Simulation summary

compound	case	method	distance between Cl and its nearest N neighbour [angstrom]	k_stretch(Cl–N) for the nearest N [eV/Å²]	distance between Cl and its nearest Al neighbour [angstrom]	k_stretch(Cl–Al) for the nearest Al [eV/Å²]	d(Cl–Al) for the 2nd closest Al atom [angstrom]	Cl–Al stretching force constant for the 2nd nearest Al atom [eV/Å²]
2H-AlN	point defect Clᵢ, charge state +1	DFT (PBEsol)	1.71	16.7	2.14	11.2	2.22	8.0